TPSSh run on trigonal AlAs2In2P in P3m1, germanium substituting for arsenic (GeAs) (site 3 of 4), 1 in 16 (remark: doubtful) finished: calculated maximum gap around the Fermi energy = 0.503 eV
HSE06 run on RhAl3 in P63/mmc, (0001) surface, 3.9 Å film (remark: doubtful: it includes the strain energy of another functional's geometry) finished: surface energy γ = 1.76 J/m2
MACE-MPA-0 (machine-learned potential) run on tetragonal Mg2Mo4Ni5Rh in I4/mmm finished: E_f = -0.05 eV/atom
r2SCAN run on K2AgVSe4 in Fddd, (100) surface, 5.9 Å film finished: surface energy γ = 0.69 J/m2
HSE06 run on monoclinic Li3Lu3S5Se in Cm finished: D_calc = 5.454 g cm⁻³, average nearest-neighbor distance = 2.663 Å, lattice constant a = 6.675 Å, lattice constant b = 11.56 Å, c = 6.585 Å, ∠(a, c) of the conventional cell = 109.8 degrees
HSE06 run on trigonal Hg3S6Se2Zn5 in P3m1, gallium substituting for mercury (GaHg) (site 3 of 3), 1 in 9 finished: calculated maximum gap around the Fermi energy = 0.214 eV, calculated HOMO-LUMO energy gap ΔEHL = 0.000 eV
r2SCAN run on monoclinic As2Ga6PSb3 in Cm, neutral vacant gallium site (VGa) (next to 2 As and 2 Sb), 36-atom cell (remark: doubtful) finished: total magnetization of the cell = 0.000 μ_B, largest single-site spin moment (m_max) = 0.000 μ_B
r2SCAN run on trigonal CoNi2Pd(11-20) surface in P3m1, 3.9 Å film finished: net magnetic moment μ = 1.04 μ_B/atom
r2SCAN run on rhombohedral CNi3, silicon substituting for carbon (SiC), 1 in 8 finished: substitution energy E_sub = 0.74 eV
PBEsol run on tetragonal Ga2TiZr2(100) surface in P4/mbm, 3.5 Å film finished: surface energy γ = 2.26 J/m2
HSE06 run on Sr2Pd2Ga, (100) film, about 10 Å thick (on the ordered crystal's own axes), with Eu for the outermost Sr finished: calculated band gap Eg = 0.00 eV
PBEsol run on hexagonal FeGe3Mn5 in P6_3/mcm, cobalt substituting for manganese (CoMn) (11-fold site), 1 in 20 finished: DOS near EF (about ±0.4 eV) = 0.845 states/eV per atom, spin polarisation near the Fermi level = -1.13 %, total magnetization of the cell = 47.3 μ_B, largest single-site spin moment (m_max) = 2.295 μ_B
PET-MAD-S 1.6 (machine-learned potential) run on orthorhombic Hg2InRbTe4(010) surface in I222, 13.2 Å film finished: surface energy γ = 0.13 J/m2
MS-PBEl run on Ta3NbW2C3 in P3m1, neutral Ta interstitial, 36-atom cell finished: DOS near EF (about ±0.4 eV) = 0.369 states/eV per atom
PBEsol run on monoclinic CsHSe in P2_1/m finished: lowest zone-center optical phonon frequency (negative if imaginary) = 16.05 1/cm
PBE0@PBE run on orthorhombic Al3As2P(010) surface in Imm2, 17.9 Å film finished: calculated Eg (direct) = 2.854 eV